Calculated properties

the reaction Ru(EtCp)(dmpd)* + H* → Ru(EtCp)* + Hdmpd* on Ru(10-15) (Hdmpd: 2,4-dimethyl-1,3-pentadiene, dmpd: 2,4-dimethylpentadienyl) was studied in r2SCAN+rVV10//rev-vdW-DF2 (remark: the same calculation in rev-vdW-DF2 missed its lab check; the barrier may be far too high, as the path may not begin at the reactant's lowest pose; only an estimate, as no saddle converged), where its activation barrier with respect to the separately adsorbed reactants equals 1.86 eV.

Within rev-vdW-DF2, the reaction N2H4* + O* → NH2NH* + OH* on Mo(110) precovered with 6.2 O per nm² (1.12 nm² cell) (remark: this method missed its lab check on clean surfaces' barriers) is found to have an activation barrier with respect to the separately adsorbed reactants of 0.80 eV, a reverse Ea relative to isolated adsorbed products of 1.33 eV and a transition-state energy relative to that on the clean surface, both referenced to the gas phase of 0.51 eV.

the CH2* + O* → CH* + OH* step on the (111) surface of Ir was studied in r2SCAN+rVV10//rev-vdW-DF2 (remark: the same calculation in rev-vdW-DF2 missed its lab check), where its activation barrier with respect to the separately adsorbed reactants equals 1.45 eV.

Within optB88-vdW//rev-vdW-DF2, the reaction cod* + O* → cyclo[CH2CH2CHCHCH2CHCHCH]* + OH* on Rh(211) (cod: 1,5-cyclooctadiene) (remark: the same calculation in rev-vdW-DF2 missed its lab check) is found to have an activation barrier with respect to the separately adsorbed reactants of 1.52 eV.